Simulation summary

low-density amorphous InGaZnO4 (5.24 g/cm³), Ga atom (bonded to 4 O; 3.53 Å from the defect) at an O vacancy holding one H (charge -1; as H on metal; the missing O was bonded to 2 In and 2 Zn; nearest metals In at 1.5 Å, In at 2.1 Å, Zn at 2.5 Å, Zn at 2.6 Å and Ga at 3.9 Å) by DFT-r2SCAN (remark: not checked against measurements; a learned potential made the glass; metals trap two of the electrons, and in HSE06 such forms are almost never as stable as charge +1; without the cell's charged background, about 0.2 eV higher per unit of positive charge; with the core hole its sign may differ) -> initial-state gallium 1s core-electron binding energy minus its mean value in the film without defects -0.59 eV, initial-state chemical shift of the Ga 1s XPS binding energy from the same atom's defect-free value -0.04 eV
dissociation of adsorbed CH3CH2CH2CH3 into adsorbed CH3CH2CH2CH2 and H on Ru(0001) by harmonic transition-state theory on RPBE//rev-vdW-DF2 -> log10 of the reverse rate constant in s⁻¹ at 300 °C, per site at unit coverages 6.8, base-10 logarithm of the reactive sticking coefficient at 300 °C -13.7